First-principles data

When Sc-alloyed layered hexagonal GaN (buckling fixed at zero) with an overall Sc cation fraction of 41.7% and doped and undoped layers alternating along the c axis (stress-free, Ga28Sc20N48 cell) is calculated with r²SCAN, the a lattice parameter is 3.510 angstrom and the cell length c is 4.495 angstrom.

When cobalt diffusion by exchange with a vacancy in molybdenum monocarbide (MoC) (space group P-6m2) (on C's site, paired with a vacancy of C) is calculated with RPBE on r2SCAN geometries (remark: not checked against measurements), the solute–vacancy binding enthalpy at 0 K (positive when the pair is bound) is 0.66 eV.

We ran PW6B95-D3(BJ)//ωB97X-D3(BJ) on the reaction RhCl(PF3)2(g) + SiH4(g) → Rh(SiH3)(PF3)2(g) + HCl(g) (remark: not checked against measurements) and found that its molar reaction enthalpy ΔrH at T = 298 K is 36.2 kJ mol⁻¹.

We ran RPBE//rev-vdW-DF2 on OSiO* → SiO* + O* on the Si-terminated C54-TiSi2(111) surface (remark: the surface itself rearranges) and found that its activation energy from the adsorbed reactant is 0.63 eV.

We ran r2SCAN+rVV10 on monoclinic (P21/c) ZrO2 with La on 12.5% of the cation sites and compensating vacancies on 3.12% of the O sites, with the dopants clustered on neighbouring sites (stress-free, Zr28La4O62 cell) (remark: a more distorted form of the stress-free monoclinic phase is lower) and found that its calculated density is 5.840 g/cm³ and its effective polar phonon frequency is 284 1/cm.

We ran optB88-vdW//rev-vdW-DF2 on atomic Zn adsorbed on Co(0001) (remark: the same calculation in rev-vdW-DF2 missed its lab check) and found that its Ead (negative = bound) is -1.36 eV and its E_f vs. bulk Zn is -0.30 eV.

We ran RPBE//r2SCAN+rVV10 on the reaction AsH3(g) → AsH2* + H* (dissociative adsorption) at the two atoms of one dimer (bare Si and bare Si) on clean Si(001)-2×1, with one Ge atom in the nearest like top site that isn't bonded to the site (2.36 nm² cell) (remark: not checked against measurements) and found that its pre-reaction adsorption energy, negative when bound is -0.39 eV and its E_rxn (product vs. separated reactants) is -1.84 eV.

We ran ωB97M-V//ωB97X-D3(BJ) on the gas-phase dissociative electron attachment e⁻ + Al(vinyl)Cl2 → AlCl2 + C2H3⁻ (remark: not checked against measurements) and found that its thermochemical threshold at 0 K is 3.30 eV.

When an In atom (bonded to 5 O at 2.09 to 2.16 Å) in amorphous In2O3 (defect-free, quenched sample 1) is calculated with HSE06 on r2SCAN geometries (remark: such values missed their lab check, which had only other elements; a learned potential made the glass), the ¹¹⁵In NQCC (C_Q) is 206 MHz.

When the etch step (*O)3Si(SH) + HCl(g) → (*O)2SiCl(SH) + *OH (HCl breaking the Si-O back bond) on (101)-oriented α-cristobalite SiO2 with 4.9 single surface silanol groups per square nanometer (1.63 nm² cell) is calculated with transition-state theory on HSE06-D3(BJ)//r2SCAN+rVV10 with a CCSD(T) cluster correction (remark: r2SCAN+rVV10 missed its lab check on barriers), the log₁₀[r(1 Torr, 25 °C)/s⁻¹] for reaction from the gas phase (r per free site) is -25.4, the log₁₀[r(1 Torr, 250 °C)/s⁻¹] for reaction from the gas phase (r per free site) is -13.5, the log₁₀[r(1 Torr, 600 °C)/s⁻¹] for reaction from the gas phase (r per free site) is -7.1, the log₁₀[k(25 °C)/s⁻¹] for reaction from the adsorbed complex is -21.8, the log₁₀[k(250 °C)/s⁻¹] for reaction from the adsorbed complex is -7.0 and the log₁₀[k(600 °C)/s⁻¹] for reaction from the adsorbed complex is 0.8.

When a single gas-phase pair of neutral Sc and Rb atoms (lowest electronic state found, spin-unrestricted) is calculated with scalar-relativistic r2SCAN (remark: spin-contaminated, so the true ground state's may differ), the twice the total spin projection (2S_z) at 1.2 Å is 0.00.

We ran HSE06 on interstitial N in beta-Ga2O3 (space group C2/m) (net spin 1 μB at charge 0 and 0 μB at charge -1, in a metastable form at charge -1) (remark: such values missed their lab check) and found that its energy released on relaxing charge state 0 from the equilibrium geometry of charge state -1 to its own is 1.36 eV, its Huang–Rhys factor S for relaxation in charge state 0 from the geometry of charge state -1 is 41, its energy of the effective phonon mode at charge 0, 1D configuration coordinate for the 0/-1 transition is 28 meV, its energy released on relaxing charge state -1 from the equilibrium geometry of charge state 0 to its own is 1.41 eV, its Huang–Rhys factor S for relaxation in charge state -1 from the geometry of charge state 0 is 37 and its energy of the effective phonon mode at charge -1, 1D configuration coordinate for the 0/-1 transition is 34 meV.